Q: What does PBE give for neutral antisite Al on the Ca sublattice (Al_Ca) in CaAl₂Si₂ in P3̄m1 ((0001)-oriented, in-plane biaxial strain of +1%, supercell size 30 atoms)?
A: The average outward relaxation of the first-neighbor shell around the defect is -0.142 Å and the maximum host-atom displacement is 0.144 Å.

Q: What does PBE give for a neutral Cd-site vacancy (V_Cd) in CdNiO₂ in R3̄m (cell size N_atoms = 32)?
A: The average outward relaxation of the first-neighbor shell around the defect is 0.174 Å and the maximum host-atom displacement is 0.175 Å.